Computed values

When a C atom (bonded to 3 H and Al; C-Al 1.98 Å) of intact adsorbed AlMe3 on bare monoclinic-phase HfO2 (001) substrate (coverage 0.95 per nm²) is calculated with HSE06 ΔSCF on r2SCAN+rVV10 geometries (remark: not checked against measurements; the surface is metastable, as it has a lower form; at best metastable, as a reacted form is lower), the C 1s core-level shift (CLS) referenced to C coordinated by 3 H and Al in the free AlMe3 molecule is -0.89 eV.
We ran HSE06 ΔSCF on r2SCAN+rVV10 geometries on a C atom (bonded to 3 H and C; one of 4 alike) of intact adsorbed Zr(NEtMe)4 on dehydrated amorphous SiO2 with strained, exposed Si sites and 1.4 free OH/nm² (coverage 0.69 per nm²) (remark: not checked against measurements; one small patch, and a learned potential made the glass; the surface is metastable, as it has a lower form; at best metastable, as a reacted form is lower) and found that its C 1s XPS binding-energy shift relative to C bonded to 3 H and C in gaseous tetrakis(ethylmethylamido)zirconium (TEMAZ) is 0.09 eV.